silicon dangling bond back-bonded to three silicon atoms near the interface of SiO2 with Si(001) (model #3), 0.8 Å into the Si from interface 2, total charge +1, reaction: Si-H + H on an anion → bare Si + H2 by hybrid DFT (HSE06) (remark: one path at one site in one model; the H2 is bound to the site; this method missed its lab check) → transition-state energy relative to the isolated neutral dangling bond, gas-phase H2 and a hole at the Si valence-band maximum 0.36 eV, energy of the final state with respect to the bare neutral dangling bond, a free H2 molecule and a hole at the silicon valence band maximum 0.12 eV
Si(001) surface covered with Si2N2O, Si dangling bond (backed by three Si, a centre of the Pb family) near the interface, 0.8 Å into the Si from interface 1, total charge +1, reaction: among the atoms of Si-H + H in a bond of the channel, a step that breaks Si-H and forms Si-Si and H-H by HISS (remark: one path at one site in one model; a more direct path may be much lower; the H2 is bound to the site; the same calculation in HSE06 missed its lab check) → transition-state energy relative to the isolated neutral dangling bond, gas-phase H2 and a hole at the Si valence-band maximum 0.59 eV
dangling bond on a silicon atom with two Si and one O nearest neighbors, in the vicinity of the interface of the Si(001)/SiO2/HfO2 stack, 0.5 Å into the Si from interface 4, the lower (001) face of Si against SiO2, total charge +1, reaction: Si-H + H on an anion → bare Si + H2 by hybrid DFT (HSE06) (remark: one path at one site in one model; this method missed its lab check) → transition-state energy relative to the isolated neutral dangling bond, gas-phase H2 and a hole at the Si valence-band maximum 0.21 eV, energy of the final state with respect to the bare neutral dangling bond, a free H2 molecule and a hole at the silicon valence band maximum -0.37 eV
Si DB backed by three Si atoms near the Si(001)/HfO2 interface, 0.6 Å into the Si from interface 1, the upper (001) face of Si against HfO2, total charge +1, reaction: among the atoms of Si-H + H on an anion, a step that breaks Si-H and O-H and forms Si-H and O-H by HISS (remark: one path at one site in one model; a more direct path may be much lower; the same calculation in HSE06 missed its lab check) → transition-state energy relative to the isolated neutral dangling bond, gas-phase H2 and a hole at the Si valence-band maximum -0.14 eV